DFT results

formula	space group	case	theory	remark	highest Γ-point phonon frequency [cm^-1]
SnSiGe2	P3m1	-	SG4	without LO-TO splitting	387
SnRhSr	P4/nmm	uniaxial [110] strain of +2%	PBEsol	without LO-TO splitting	190
TlSb2O4Br	P4/mmm	-	MACE-MPA-0 (machine-learned potential)	without LO-TO splitting	523
Ga3BNP3	Cm	keeping the Ga3BNAs3 lattice	r2SCAN	without LO-TO splitting	718
Zr5TiSn2	I4/mmm	+1.5% shear strain between [001] and [110]	HSE06	without LO-TO splitting	199
CaCd2Zn2Te5	R3m	+1.5% uniaxial strain along [0001]	r2SCAN	without LO-TO splitting	229
TiPt6Pd	P4/mmm	+2% biaxial strain in the (001) plane, other dimensions held	MACE-MPA-0 (machine-learned potential)	without LO-TO splitting	167
CuCaTeF	P4/nmm	+0.75% (001) biaxial strain	PBEsol+SOC	without LO-TO splitting	279
ScSbSe3	P21/m	+2% uniaxial strain along [100]	r2SCAN+D3(BJ)	without LO-TO splitting	269
SrOF	C2/m	-	PBEsol	without LO-TO splitting	884
In5GaAs3PSb2	P1	+1.2% biaxial strain in the (010) plane	PBEsol	without LO-TO splitting	297
Ni4AuPdRh2Ge4	I4mm	-0.8% (001) biaxial strain	r2SCAN	without LO-TO splitting	315